Calculated properties

| Crystal | Space group | System | Functional | Minimum optical phonon frequency ω_min at the Γ point (imaginary modes negative) [cm-1] |
|---|---|---|---|---|
| Co2Sn3Pb | Fmm2, orthorhombic | at p = 2 GPa | PBEsol | 95.70 |
| Ca2NiPtGa | Imm2, orthorhombic | at p = 1.5 GPa | r²SCAN | 102.9 |